First-principles data

Crystal, Space group, Case, Theory, Remark, Result, experiment
Cu₂In₂Se₃S, C2, -, DFT (r2SCAN), -, "rms displacement at 298 K (Se, a) 0.106 Å; rms displacement at 298 K (Se, b) 0.104 Å; rms displacement at 298 K (Se, c) 0.103 Å; rms displacement at 298 K (S, a) 0.104 Å; rms displacement at 298 K (S, b) 0.103 Å; rms displacement at 298 K (S, c) 0.105 Å", -
Ti12AuGa3, Pmmm, -, DFT (r2SCAN), -, field gradient Vzz (Au) -1.61 ×10²¹ V/m²; field gradient's asymmetry (Au) 0.29; quadrupole coupling size (Au) 21.3 MHz; highest NQR line (Au) 10.8 MHz, -
zinc succinate (ZnH₄C₄O₄), C2/c, p-type transport, r2SCAN+SOC, "The holes are so heavy that they may hop rather than move in bands, which the calculation assumes", highest power factor over relaxation time (900 K) 14 ×10¹⁰ W/(m K² s), -
YFe₃Si₂, P6₃/mmc, -, r2SCAN+SOC, -, "orbital moments (spins along c, Y) -0.005 μB; orbital moments (spins along a, Y) -0.016 μB", -
Sc4MgC2Se, P-6m2, -, DFT (r2SCAN), -, field gradient Vzz (Mg) -1.30 ×10²¹ V/m²; quadrupole coupling size (Mg) 6.27 MHz; highest NQR line (Mg) 1.88 MHz; field gradient Vzz (C) 0.46 ×10²¹ V/m², -
Ba₈ZnIn₂, C2/m, -, DFT (r2SCAN), -, quadrupole coupling size (In) 134 MHz; highest NQR line (In) 21.7 MHz, -
Au(001) on LiTaO3(11−20) (lithium niobate structure), -, -, r2SCAN+rVV10, this method failed a lab check: a work of adhesion's change between two substrates, work of separation 0.54 J/m²; work of adhesion (at most twice the metal's surface energy) 0.54 J/m²; contact angle 129 degrees, -
Li₂EuGeS₄, I4̄2m, -, r2SCAN+U, -, Neel temperature 4.5 K; mean field temperature 6.0 K; Curie Weiss temperature -6.8 K; magnon bandwidth 0.47 meV; fastest magnon speed 0.27 km/s, -
La5Au2In, I4/mcm, 197Au Mössbauer spectrum, DFT (r2SCAN), -, quadrupole splitting (Au) 1.09 mm/s; field gradient Vzz (Au) 8.94 ×10²¹ V/m²; field gradient's asymmetry (Au) 0.99, -
Tb₇RhI₁₂, R3̄, "missing rhodium atom, in the growth that favours it most", r2SCAN+rVV10 with HSE06 band edges, -, formation energy with Fermi level at valence band top (charge 0) 1.12 eV, -
cadmium antimonide (CdSb), Pbca, -, vdW-DF-cx, -, formation energy 0.00 eV/atom, "formation enthalpy -14.4 kJ/mol, or -0.0746 eV/atom (298 K)"
CsHgNbCl6, P312, -, r2SCAN+rVV10 shifted to the HSE06 gap, -, direct absorption at 589 nm 26 per μm, -